the reactant complex of the gas-phase ligand exchange Cu(iPr-amd) + SiCl4 → CuCl + SiCl3N(C(CH3)(NCH(CH3)2))(CH(CH3)2) (singlet; iPr-amd: N,N'-diisopropylacetamidinate) was studied in ωB97X-D3(BJ), where its Si-N distance (bond that the reaction forms) equals 4.19 Å and its Si-N Mayer bond order (bond that the reaction forms) equals 0.00.
Within B3LYP-D4/C-PCM, the fourth transition state (TS4) of NH<sub>3</sub> attack on the Si-N bond of the silicon nitride model cluster Si(NHSiH<sub>3</sub>)<sub>3</sub>-NH<sub>2</sub> in water (3 further explicit waters, etchant at 1 mol/L, associative path; at this point: Si-N breaks) is found to have a Si-N distance (bond to the leaving group) of 2.780 Å and a magnitude of the imaginary frequency of 75 cm-1.
the sixth transition state in the aqueous cleavage of the Si-N bond of SiF3-N(SiH3)2 (a cluster model of silicon nitride) by H3PO4 (2 further explicit waters, etchant at 1 mol/L, associative path; at this point: Si-N breaks and H transfer) was studied in B3LYP-D4/C-PCM, where its Si-N distance (bond to the leaving group) equals 2.918 Å and its magnitude of the imaginary frequency equals 55 cm-1.
the first intermediate in the aqueous cleavage of the Si-N bond of Si(NH2)F2-N(SiH3)2 (a cluster model of silicon nitride) by HF2⁻ with NH4⁺ (3 further explicit waters, etchant at 1 mol/L, its parts already together, associative path; at this point: adduct) was studied in B3LYP-D4/C-PCM, where its Si-N distance (bond to the leaving group) equals 1.750 Å.
Within B3LYP-D4/C-PCM, the first intermediate in the aqueous cleavage of the Si-N bond of Si(SiH3)3-NHSiH3 (a cluster model of silicon-rich nitride) by F⁻ (3 further explicit waters, etchant at 1 mol/L, associative path; at this point: adduct) is found to have a Si-N distance (bond to the leaving group) of 1.773 Å, a Si-F distance (new bond) of 1.894 Å and an angle between the new bond and the bond to the leaving group of 85 degrees.
Within B3LYP-D4/C-PCM, IM2 in aqueous HF/H<sub>3</sub>O⁺ cleavage of the Si–N bond of the silicon nitride model cluster Si(OH)<sub>3</sub>–NHSi(NH<sub>2</sub>)<sub>3</sub> (3 further explicit waters, etchant at 1 mol/L, its parts already together, associative path; at this point: adduct) is found to have a Si-N distance (bond to the leaving group) of 2.009 Å, a Si-F distance (new bond) of 1.714 Å and an angle between the new bond and the bond to the leaving group of 179 degrees.
the third transition state in the aqueous cleavage of the Si-N bond of Si(OSiH3)(NH2)2-NHSiH3 (a cluster model of silicon oxynitride) by water (helped by NH3) (3 further explicit waters, etchant at 1 mol/L, associative path; at this point: H transfer) was studied in B3LYP-D4/C-PCM, where its Si-N distance (bond to the leaving group) equals 1.743 Å and its magnitude of the imaginary frequency equals 1060 cm-1.
Within B3LYP-D4/C-PCM, the third transition state in the aqueous cleavage of the Si-N bond of Si(NHSiH3)2(NH2)-NHSiH3 (a cluster model of silicon nitride) by HF2⁻ with NH4⁺ (3 further explicit waters, etchant at 1 mol/L, its parts already together, associative path; at this point: H transfer) is found to have a Si-N distance (bond to the leaving group) of 1.999 Å and a magnitude of the imaginary frequency of 1062 cm-1.